Calculated properties

Ti2CuZnSi4 (P-4m2), at the lattice parameters of Hf2CuZnSi4; DFT (PBEsol); density of states within about 0.2 eV of the Fermi energy: 0.209 states/eV per atom
Mn2Fe3Pd7 (Fmmm); PET-OMat-S (machine-learned potential) (remark: not the ground state); polycrystalline shear modulus in the Voigt-Reuss-Hill approximation: 52.78 GPa; E_VRH: 140.0 GPa; Poisson's ratio (Voigt–Reuss–Hill average): 0.327; polycrystalline longitudinal sound velocity: 4.594 km s⁻¹; S-wave velocity of the polycrystalline material: 2.330 km s⁻¹; Debye temperature from elastic constants: 318.5 K